Simulation summary

r2SCAN-D4//ωB97X-D3(BJ) run on F⁻ formation from gaseous SiFBrI by electron-induced ion-pair dissociation, leaving SiBrI⁺ (remark: not checked against measurements) finished: thermodynamic threshold energy at 0 K = 10.32 eV